At the DFT-HSE06 level, sulfur-site selenium in a sheet of WS2 (tungsten disulphide) (1 out of 24) (remark: doubtful) shows an E_vac − E_CBM of 3.75 eV. At the BLYP level, Ge4Ni2PdPt [Pm] shows a V/N of 16.5 Å³ per atom. According to PET-OMat-S (machine-learned potential), Cd3Te4Zn [P-43m] has a bulk modulus B_0 of 36 GPa. According to SevenNet-l3i5 (machine-learned potential), Be3MgO4 [Cm] has a formation energy per atom of -2.59 eV/atom.